Simulation summary

Ag2CuGeTe4 (I-4) / r2SCAN+rVV10 / real dielectric function ε1(633 nm) 3.8 / imaginary permittivity ε″ at 633 nm 5.3
LaIrAl4 (Cmcm) / r2SCAN / shear modulus of elasticity 58.5 GPa / modulus of elasticity 144 GPa / ν 0.23 / density ρ 6.23 g/cm3 / bulk modulus (K) 89.3 GPa / A^U 0.22
Eu6TaO12 (R-3) / HSE06 / theoretical bandgap energy 0.00 eV
Ni5Pt6Sb (Immm) / r2SCAN / density ρ 15.8 g/cm3
ZrCoRhGa (F-43m) / r2SCAN / position of the reflectivity dip 670 nm / reflectance at the dip 44 %
CsBBr4 (Cmcm) / HSE06 / theoretical bandgap energy 5.94 eV
La5Pb3As (P63/mcm) / r2SCAN / La 5d PDOS at EF (states/eV/La atom) 0.20 / La 4f PDOS at EF (states/eV/La atom) 0.012 / Pb 6s PDOS at EF (states/eV/Pb atom) 0.003 / Pb 6p PDOS at EF (states/eV/Pb atom) 0.055 / As 4s PDOS at EF (states/eV/As atom) 0.001 / As 4p PDOS at EF (states/eV/As atom) 0.023
Cs2MgI2Br2 (I4/mmm) / r2SCAN+rVV10 / Mg quadrupolar coupling constant CQ (absolute value) 5.14 MHz / highest ν_NQR(Mg) 1.54 MHz / Vzz(I) 24.7 ×10²¹ V/m² / ηQ(I) 0.20 / I quadrupolar coupling constant CQ (absolute value) 410 MHz / highest ν_NQR(I) 122 MHz
Ra2LaCu2TaO8 (P4/mmm) / r2SCAN / theoretical lowest direct bandgap 0.95 eV / theoretical electronic band gap Eg with SOC included 0.41 eV
Sc5Pd6Cu (Immm) / r2SCAN / volume per atom 17.0 Å3/atom
CuPtS4 (C2/c) / r2SCAN+rVV10 / Vzz(Cu) -0.42 ×10²¹ V/m² / ηQ(Cu) 0.25 / Cu quadrupolar coupling constant CQ (absolute value) 2.24 MHz / highest ν_NQR(Cu) 1.13 MHz
Rb2HfI5Br (I4mm) / r2SCAN+rVV10 / 4p orbital population per Rb atom (occupied states) 6.0 / normalized first moment of the occupied Rb 4p projected density of states about the VBM -10.43 eV / 5d orbital population per Hf atom (occupied states) 2.6 / 5p orbital population per I atom (occupied states) 5.4 / normalized first moment of the occupied I 5p projected density of states about the VBM -1.61 eV / 4p orbital population per Br atom (occupied states) 5.4
Sc3MoO6 (R-3) / HSE06 / largest absolute integrated magnetization in any Mo atomic sphere 1.71 Bohr magnetons
InGa2AlO6 (C2/c) / r2SCAN / energy offset between the first and second valence bands 0.30 eV
NaPO3NH3 (sodium hydrogen phosphoramidate) (P63) / r2SCAN / electron effective mass in the ab plane 0.54 m0 / me* along c 0.47 m0
VMo3 (Fm-3m) / r2SCAN / volume per atom 15.0 Å3/atom